Calculated properties

vdW-DF3-opt2 run on Ca2CdO3 [Immm] finished: lowest zone-center optical phonon frequency (negative if imaginary) = -192.8 cm-1
PBEsol+D3(BJ) run on Sr2AuSb [Amm2] (remark: doubtful: it includes the strain energy of another functional's geometry) finished: ΔE relative to Fm-3m = 72.37 meV per atom